PET-OMAD-S+D3(BJ) (machine-learned potential) gives TaNb2VN4 (Pmm2, #25) (+3% isotropic strain within the (001) plane) a volume of 10.3 Å³ per atom.